When N at the asymmetric 70° grain boundary (10 -6 -4 1)/(8 -6 -2 -9) in hcp Ru (lowest arrangement found, 7.94 solute atoms per nm²) is calculated with r2SCAN (remark: not checked against measurements; the solute changed the boundary's structure; a lower structure may exist), the segregation energy from its most stable site in bulk Ru (negative if bound) (mean per solute atom) is -1.83 eV.